Calculated properties

We ran BLYP+U+SOC on orthorhombic Eu2GeSi3Zn4 [Amm2, #38] (remark: doubtful: it includes the strain energy of another functional's geometry) and found that its mixing energy relative to EuZn2Si2 and EuZn2Ge2 in the I4/mmm structure is 2.336 meV/atom. When orthorhombic EuGeSiZn2 [Cmcm, #63] is calculated with DFT (r2SCAN) (remark: doubtful: it includes the strain energy of another functional's geometry), the mixing energy relative to EuZn2Si2 and EuZn2Ge2 in the I4/mmm structure is 1.191 meV/atom.